Q: What does HSE12s give for a neutral Zn antisite on the Sc site in MgSc2Zn (space group #123) (supercell of 32 atoms)?
A: The mean density of states in a window of roughly ±0.4 eV centred on EF is 0.652 states/eV per atom.

Task: estimate the DFT-LDA result for Mo substituting for Zr (site 2 of 4) in Zr3CN2 (space group P-6m2) (16.7% Mo).
Answer: mean density of states in a window of roughly ±0.4 eV centred on EF 0.358 states/eV per atom

Task: estimate the DFT (PBEsol) result for a neutral vacancy on the In sublattice (4-fold site) in MgIn5Se8 (space group #119) (supercell of 28 atoms).
Answer: mean density of states in a window of roughly ±0.4 eV centred on EF 0.549 states/eV per atom

Task: estimate the MS-B86bl result for VRuAg2 (space group #129).
Answer: mean density of states in a window of roughly ±0.4 eV centred on EF 0.520 states/eV per atom